Simulation summary

Sc2Ge2Te5 (P-3m1), neutral Sc-on-Ge antisite, 36-atom cell by rev-vdW-DF2 (remark: doubtful) => net magnetic moment of the simulation cell (spin only) 0.361 Bohr magnetons, maximum spin magnetic moment on a single atom 0.099 Bohr magnetons